formula; symmetry; system; theory; remark; lowest stable charge state [e]
β-Si3N4; P63/m; Hf-on-Si substitution neighboring a C-on-N substitution; hybrid DFT (HSE06); "some electrons of C_N–Hf_Si(-2) may be the host's own; shallow levels aren't counted"; -2
hafnium oxide (HfO2); Pca21; O vacancy neighboring a Sr-on-Hf substitution; hybrid DFT (HSE06); shallow levels aren't counted; -4